Computed values

r²SCAN predicts that Fe6ZnAs (Fm-3m, #225) has a density of 8.01 g/cm³, an energy above competing phases of 39 meV/atom, a cohesive energy of 4.07 eV/atom and a states at Fermi level of 0.47 per eV per atom.

r²SCAN gives Cs2AgNbSe4 (Fddd, #70) a density of 4.53 g/cm³, an energy above competing phases of 14 meV/atom and a cohesive energy of 3.73 eV/atom.